Simulation summary

compound, space group, case, theory, remark, electron affinity [eV], experimental value
(11-20) YLuO3 surface, P3m1, 3.6 Å film, DFT (PBEsol), -, 1.89, -
(010) Sb2SeTe2 surface, Pm, 10.5 Å film, hybrid DFT (HSE06), -, 4.56, -
(001) HfTiO4 surface, P2/c, 5.0 Å film, hybrid DFT (HSE06), -, 2.60, -
(11-20) MgZn3O4 surface, P3m1, 6.6 Å film, PBE+D3, -, 4.23, -
(110) KTlI2 surface, P4/mmm, 15.3 Å film, DFT (PBE), -, 2.79, -
(10-10) 2H-SiC surface, -, "13.4 Å film, hydrogen-capped", PBE+D3, -, 2.20, -
(10-11) rhombohedral Al4C3 surface, -, 14.4 Å film, hybrid DFT (HSE06), -, 2.57, -
(101) Bi2O2Se surface, I4/mmm, 3.7 Å film, DFT (PBEsol), -, 3.44, -
(0001) alpha-quartz SiO2 surface, P3121, 5.5 Å film, DFT (PBEsol), -, 4.83, "SiO2 (amorphous): electron affinity = 0.9 eV (300 K, approximate)"
BAs, -, sheet, hybrid DFT (HSE06), -, 4.01, -
Bi4SSe5, C2/m, "sheet, 2 layers", HSE06@PBE, -, 4.93, -
MoAsBr, R3m, "sheet, 1 layer", DFT-LDA, doubtful, 5.39, -
LiH, Fm-3m, "(001) surface, 4.0 Å film", DFT (PBE), -, 1.82, -
(010) CsRbCu2O4 surface, Amm2, 10.2 Å film, DFT (PBEsol), -, 3.02, -
(110) Pb3Se2Te surface, I4/mmm, 12.5 Å film, PBE0@PBE, -, 3.16, -
scheelite-type LuVO4, I41/a, "(001) surface, 5.5 Å film", DFT (r2SCAN), -, 4.43, -